Relaxed structures from a DFT study of the aqueous equilibrium [Ru(C2HO4)(H2O)5]⁺ ⇌ [Ru(C2O4)(H2O)4] + H2O + H⁺; ligand, in any protonation state: oxalate

They can include metastable forms and fragments. Learned potentials proposed many of the starting structures.

A dissolved species (2 C, 11 H, 9 O and 1 Ru atoms, charge +1, singlet), relaxed in B3LYP-D4 in a continuum of water:
23
pbc="F F F"
Ru 0.007 0.908 0.098
O 2.205 -3.391 -0.007
C 1 -3.37 -0.136
O 0.283 -4.472 -0.296
C 0.15 -2.076 -0.131
O 0.797 -1.006 0.021
O -1.084 -2.223 -0.279
O -0.702 2.938 0.143
O 1.994 1.579 0.547
O 0.416 1.149 -1.983
O -0.36 0.665 2.189
O -1.988 0.251 -0.266
H -0.661 -4.213 -0.382
H -0.183 3.526 0.716
H -1.618 3.024 0.456
H 2.607 0.844 0.717
H 2.4 2.079 -0.181
H -0.267 1.65 -2.46
H 0.492 0.305 -2.457
H -1.306 0.664 2.413
H 0.03 1.365 2.738
H -1.876 -0.737 -0.333
H -2.337 0.541 -1.124

A dissolved species (2 C, 9 H, 8 O and 1 Ru atoms, charge +1, singlet), relaxed in B3LYP-D4 in a continuum of water:
20
pbc="F F F"
Ru 0.215 -0.397 0.088
O 0.466 1.686 0.01
C -0.567 2.275 -0.318
O -0.608 3.575 -0.423
C -1.851 1.476 -0.617
O -1.705 0.219 -0.484
O -2.865 2.101 -0.943
O -0.169 -2.497 0.075
O 2.203 -0.9 0.728
O 0.761 -0.512 -1.971
O -0.365 -0.224 2.131
H 2.569 -1.699 0.311
H 0.526 -1.364 -2.377
H 0.253 -2.986 0.802
H 0.33 -0.5 2.753
H -1.512 3.847 -0.693
H 2.857 -0.203 0.558
H 1.716 -0.414 -2.125
H -1.113 -2.72 0.133
H -1.14 -0.764 2.361

A dissolved species (2 C, 11 H, 9 O and 1 Ru atoms, charge +1, singlet), relaxed in B3LYP-D4 in a continuum of water:
23
pbc="F F F"
Ru 0.613 -0.092 0.55
O -4.029 0.709 -2.141
C -2.825 0.775 -2.03
O -2.051 1.285 -2.979
C -2.061 0.277 -0.777
O -0.805 0.439 -0.862
O -2.713 -0.214 0.16
O 0.756 -2.038 -0.318
O 2.059 0.72 -0.803
O -0.845 -0.822 1.927
O 2.153 -0.568 1.973
O 0.423 1.827 1.472
H -1.12 1.237 -2.673
H 0.05 -2.21 -0.964
H 1.583 -2.19 -0.804
H 2.858 0.176 -0.906
H 1.711 0.831 -1.705
H -0.762 -1.775 2.098
H -1.693 -0.706 1.418
H 3.033 -0.699 1.582
H 1.981 -1.377 2.484
H 0.829 2.543 0.956
H 0.852 1.871 2.344

A dissolved species (2 C, 11 H, 9 O and 1 Ru atoms, charge +1, singlet), relaxed in B3LYP-D4 in a continuum of water:
23
pbc="F F F"
Ru -0.379 0.034 -0.761
O 1.217 0.402 4.414
C 1.373 0.06 3.263
O 2.453 -0.593 2.856
C 0.334 0.343 2.148
O 0.692 -0.092 1.01
O -0.712 0.94 2.45
O -1.384 0.152 -2.655
O 1.222 -1.024 -1.715
O 0.523 1.923 -1.188
O -2.011 1.059 0.153
O -1.364 -1.805 -0.301
H 2.362 -0.764 1.893
H -1.136 -0.553 -3.277
H -2.353 0.107 -2.593
H 2.104 -0.725 -1.438
H 1.211 -1.978 -1.528
H 1.424 2.016 -0.838
H 0.599 2.112 -2.139
H -1.705 1.153 1.096
H -2.118 1.963 -0.185
H -0.913 -2.317 0.392
H -1.439 -2.412 -1.057

A dissolved species (2 C, 9 H, 8 O and 1 Ru atoms, charge +1, singlet), relaxed in B3LYP-D4 in a continuum of water:
20
pbc="F F F"
Ru 0.208 -0.393 0.084
O 0.455 1.689 0.007
C -0.579 2.277 -0.32
O -0.624 3.578 -0.42
C -1.861 1.476 -0.622
O -1.712 0.219 -0.493
O -2.876 2.1 -0.948
O -0.182 -2.491 0.064
O 2.195 -0.89 0.731
O 0.762 -0.507 -1.973
O -0.378 -0.217 2.125
H 2.562 -1.693 0.325
H 0.475 -1.335 -2.395
H 0.432 -3.021 0.601
H 0.309 -0.504 2.75
H -1.528 3.848 -0.688
H 2.851 -0.195 0.556
H 1.723 -0.471 -2.118
H -1.069 -2.729 0.382
H -1.164 -0.743 2.351

A dissolved species with 12 outer waters (2 C, 35 H, 21 O and 1 Ru atoms, charge +1, singlet), relaxed in B3LYP-D4 in a continuum of water:
59
pbc="F F F"
Ru 0.455 0.401 0.219
O 2.802 -3.719 0.461
C 1.658 -3.802 0.06
O 1.103 -4.957 -0.265
C 0.734 -2.581 -0.102
O 1.283 -1.481 0.125
O -0.463 -2.805 -0.439
O -0.322 2.406 0.304
O 2.311 1.043 1.09
O 1.176 0.899 -1.747
O -0.196 -0.104 2.194
O -1.458 -0.296 -0.473
H 0.178 -4.792 -0.549
H 0.395 3.095 0.371
H -0.923 2.569 1.078
H 2.863 0.255 1.343
H 2.847 1.561 0.445
H 0.525 1.47 -2.215
H 1.367 0.111 -2.333
H -1.18 -0.021 2.247
H 0.163 0.568 2.82
H -1.327 -1.274 -0.495
H -1.729 -0.046 -1.394
O -2.874 0.241 1.844
H -2.597 0.086 0.914
H -3.352 -0.582 2.118
O 0.986 2.053 3.407
H 1.558 1.959 2.617
H 0.244 2.611 3.119
O -0.838 -2.206 -3.262
H -1.319 -1.353 -3.232
H -0.828 -2.515 -2.336
O 1.648 4.232 0.38
H 2.318 3.773 -0.178
H 1.417 5.037 -0.107
O -4.012 -2.133 2.542
H -3.384 -2.788 2.146
H -4.862 -2.304 2.11
O -2.157 -3.887 1.532
H -1.585 -3.538 0.814
H -2.519 -4.716 1.184
O -0.855 2.621 -2.388
H -0.766 3.51 -2.762
H -0.85 2.722 -1.407
O -1.871 2.729 2.48
H -2.386 1.895 2.387
H -2.523 3.445 2.435
O 3.671 -1.187 1.803
H 4.633 -1.209 1.684
H 3.328 -1.93 1.266
O 3.249 2.492 -1.011
H 4.09 2.468 -1.49
H 2.611 1.925 -1.507
O 1.704 -1.238 -3.223
H 0.805 -1.644 -3.333
H 2.007 -1.037 -4.121
O -2.124 0.318 -3.023
H -3.075 0.419 -3.181
H -1.756 1.232 -2.966

A dissolved species with 12 outer waters (2 C, 33 H, 20 O and 1 Ru atoms, charge +1, singlet), relaxed in B3LYP-D4 in a continuum of water:
56
pbc="F F F"
Ru -0.702 0.069 -0.452
O -0.338 2.115 -0.652
C -1.329 2.814 -0.929
O -1.203 4.09 -1.085
C -2.692 2.089 -1.081
O -2.595 0.828 -0.918
O -3.73 2.714 -1.335
O -1.298 -1.988 -0.309
O 1.318 -0.496 0.038
O -0.302 -0.176 -2.54
O -1.145 0.381 1.614
H 1.67 -1.282 -0.456
H -0.26 -1.13 -2.773
H -1.001 -2.416 0.55
H -0.384 0.131 2.184
H -2.063 4.616 -1.309
H 1.886 0.282 -0.212
H 0.582 0.199 -2.8
H -2.284 -2.005 -0.305
H -1.917 -0.16 1.929
O 2.467 1.816 -0.65
H 3.099 2.221 -0.001
H 1.62 2.291 -0.555
O -3.303 -1.058 2.383
H -3.667 -1.277 1.494
H -3.007 -1.907 2.746
O 4.102 2.856 1.24
H 3.654 2.532 2.063
H 4.977 2.44 1.246
O 1.939 -4.1 1.146
H 2.695 -3.877 1.709
H 2.11 -3.638 0.291
O 2.171 -2.714 -1.229
H 1.422 -2.913 -1.844
H 2.975 -2.688 -1.77
O 2.091 0.891 -3.204
H 2.401 1.244 -2.338
H 2.737 0.208 -3.445
O -3.334 5.366 -1.674
H -3.636 5.941 -0.952
H -3.842 4.528 -1.578
O 1.293 -0.271 2.73
H 1.461 -0.512 1.786
H 1.494 -1.062 3.252
O -0.169 -2.929 -2.567
H -0.58 -3.649 -3.068
H -0.701 -2.807 -1.742
O -3.964 -1.418 -0.27
H -4.747 -1.738 -0.742
H -3.751 -0.528 -0.633
O -0.463 -3.092 1.937
H 0.438 -3.446 1.721
H -0.307 -2.358 2.551
O 2.686 2.004 3.41
H 3.213 1.808 4.2
H 2.214 1.162 3.199
